Q: What does DFT (r2SCAN) give for La₂Pd₄Al₃Si in P4̄m2, no. 115?
A: The theoretical E_gap is 0.00 eV.